First-principles data

When the GaInNa2Se4 (100) surface (I-4) (t_film = 16.8 Å) is calculated with GGA-PBEsol, the calculated lowest direct bandgap is 1.361 eV.
We ran GGA-PBEsol on ZnIr2Hf (Fm-3m) and found that its D(E) averaged from about 0.2 eV below to about 0.2 eV above E_F is 0.110 states/eV per atom.
We ran mBEEF on Al5P2Sb3 (I-4m2) and found that its calculated lowest direct bandgap is 1.214 eV.
When the Cu2Ti3O (001) surface (P4_132) (t_film = 5.0 Å) is calculated with GGA-PBEsol, the E_vac − E_F is 3.93 eV.
We ran LDA on Bi2In3SbS6 (Cm) and found that its ΔH_f is -0.37 eV/atom.
When Hg4S2SeTe (Amm2) is calculated with Stillinger-Weber (force field), the average volume per atom is 27.8 Å³/atom.
We ran r2SCAN+rVV10 on a Fe atom occupying a Ta lattice site (site 1 of 2) in 6R-TaS2 (substitution level 1/8) and found that its lattice parameter a is 3.337 Å, its lattice constant c is 35.84 Å, its average distance from the impurity site to the 6 nearest atoms is 2.345 Å and its change in cell volume per atom is -0.880 %.
When Se substituting for S (5-fold site) in Na2PdS2 (Cmc21) (1 in 20) is calculated with r2SCAN+rVV10, the substitutional energy is 0.29 eV.
We ran PET-OMAD-S (machine-learned potential) on ZrTaAu8 (Cmmm) and found that its average volume per atom is 17.4 Å³/atom.
We ran r²SCAN on NiMn3Se6 (R-3) (remark: doubtful: it includes the strain energy of another functional's geometry) and found that its ΔH_f is -0.60 eV/atom.
We ran GGA-PBEsol on HfTiSi2O8 (Immm) and found that its calculated largest eigenvalue gap in the neighborhood of the Fermi level is 1.395 eV and its calculated E_LUMO − E_HOMO is 1.395 eV.
We ran HSE06+D3(BJ) on a sheet of NiI3 (R-3) (1 layer thick) and found that its spin polarisation near the Fermi level is 94.39 % and its largest single-site spin moment (m_max) is 1.345 Bohr magnetons.
We ran r2SCAN-L on Mo2W3Ta2 (C2/m) and found that its D(E) averaged from about 0.4 eV below to about 0.4 eV above E_F is 0.463 states/eV per atom.
We ran HSE on a Ta atom occupying a Hf lattice site in WHfSi (Pnma) (substitution level 1/8) and found that its D(E) averaged from about 0.4 eV below to about 0.4 eV above E_F is 0.334 states/eV per atom.
When a Pd atom occupying a Ni lattice site in Al4NiRu3 (Pmmm) (substitution level 1/4) is calculated with r²SCAN, the lattice parameter a is 3.018 Å, the length of lattice vector b is 4.149 Å, the lattice constant c is 8.331 Å, the average distance from the impurity site to the 14 nearest atoms is 2.752 Å and the change in cell volume per atom is 0.951 %.
We ran r2SCAN+D3(BJ)-ATM+SOC on the (11-20) surface of AuCu5Sn6 (R-3) (3.6 Å film) (remark: doubtful: it includes the strain energy of another functional's geometry) and found that its surface energy is 0.81 J/m^2.